DFT results

DD-PBE0 on HSE06 geometries gives substitutional Zn (Zn_{C}) in carbon [Fd-3m] (charge -1, spin 1/2, about C3v symmetry, nucleus: C with 4 C at 1.53 to 1.55 Å, 2.35 Å from the atom with the most spin, mean of 3 alike) an isotropic ¹³C hyperfine coupling a of 27.8 MHz, an axial ¹³C hyperfine coupling b (A∥ = a + 2b) of 4.70 MHz and a net spin on the atom (in its Voronoi cell) of 0.035 electrons.